DFT results

Compound & Space group & Case & Functional & ΔE$_f$ [eV per atom] & experiment \\
\hline
ScZr$_2$P$_3$ & P$\bar{3}$m1 & - & r²SCAN & -1.60 & - \\
Mg(ClO$_4$)$_2$ & R$\bar{3}$ & - & r²SCAN & -0.53 & Mg(ClO4)2 (P21/c): formation enthalpy -135.97 kcal/mol (298 K) \\
CeRuAg$_2$ & P4/nmm & - & GGA-PBE & -0.09 & - \\
Hg$_2$NaAsBr$_2$ & I$\bar{4}$2d & - & r2SCAN+rVV10 & -0.72 & - \\
La$_2$SCl$_2$ & R$\bar{3}$m & - & r2SCAN+rVV10 & -2.52 & - \\
LiFe(AsO4)(OH) & P-1 & - & r2SCAN+U & -1.69 & - \\
ScNi$_3$B & Pm$\bar{3}$m & - & r²SCAN & -0.41 & - \\
BaCu$_2$ThSe$_4$ & Cm & - & r2SCAN+rVV10 & -1.43 & - \\
Tl$_2$NiCl$_5$ & P4/mmm & - & r2SCAN+U & -0.93 & - \\
Ra$_5$Bi$_2$O$_9$Cl$_2$ & R$\bar{3}$m & - & r²SCAN & -2.19 & - \\
CsInO$_2$ & I$\bar{4}$2d & - & GGA-PBE & -1.46 & - \\
Ti4WSi3 & P-31m & no spin & GGA-PBE & -0.71 & - \\
Hg$_4$SO$_4$ & Fddd & no spin & r²SCAN & -0.69 & - \\
K4AgI2Cl & R-3m & - & r2SCAN+rVV10 & -1.33 & - \\
K$_4$CuAs$_2$ & R$\bar{3}$m & - & GGA-PBE & -0.34 & - \\
V$_2$PoO$_7$ & F222 & - & r²SCAN & -1.87 & - \\
KVBr3 & P63/mmc & - & r2SCAN+rVV10 & -1.56 & - \\
CsRbCl & P4/nmm & - & r2SCAN+rVV10 & -1.50 & - \\
rock-salt MoC & - & - & GGA-PBE & 0.17 & MoC (phase not stated): formation enthalpy -0.148 eV/atom (298.15 K) \\
cubic LiZnSb & - & - & HSE & -0.45 & - \\
RbKSiF$_6$ & P4/nmm & - & r²SCAN & -3.42 & - \\
MgGeO2(OH)2 & Pm & - & r²SCAN & -1.84 & - \\
Al$_6$Co$_3$Ce & Pmma & - & r²SCAN & -0.43 & - \\
NaFeF$_6$ & P4$_2$nm & - & r2SCAN+U & -2.17 & - \\